Computed values

According to DFT-r2SCAN, interstitial F in a stack of amorphous HfO2 between TiN(001) electrodes with 5.2 extra O per nm² (2.5 Å from the outermost atomic plane of the electrode at interface 1, 8.6×10¹³ cm⁻²) (remark: one site in one model; includes a wider rearrangement of the stack; only its sign was checked against measurements) has a change in electron barrier height, ΔΦB,n (positive = higher EWF) of 0.03 eV.